crystal & symmetry & theory & remark & result & experimental value \\
\hline
manganese(II) aluminate spinel & - & optB88-vdW & in its own antiferromagnetic order & net moment 0.00 μB/atom & - \\
cubic BST 50/50 (BaSrTi$_{2}$O$_{6}$) & Fm$\bar{3}$m & vdW-DF-cx & - & computed band gap 1.84 eV & Ba0.5Sr0.5TiO3 (alloy, Pm-3m): optical gap 3.96 eV (film) \\
Ba6Ge25 & P4132 & DFT (PBEsol) & - & longitudinal speed of sound 3.71 km/s; transverse speed of sound 2.13 km/s; Debye temperature 243 K & Debye temperature 250 K (type-IX clathrate, calorimetric, heat capacity) \\
monoclinic Li$_{2}$In$_{2}$GeSe$_{6}$ & Cc & HSE06 hybrid DFT & - & energy of formation -0.81 eV/atom & - \\